Mg3Zn3S2Se4 in Cm by DFT (r2SCAN) -> static dielectric constant 8
C38-type MnAlGe, +2% uniaxial strain along [001], other dimensions held by DFT-PBEsol -> density of states within about 0.2 eV of the Fermi level 0.546 states/eV per atom, largest spin moment on one atom 1.943 μB, energy relative to the unstrained cell 4.528 meV/atom; vs observed: unstrained MnAlGe (Cu2Sb type, P4/nmm): ordered moment = 1.7 μB (for Mn, M(I) site)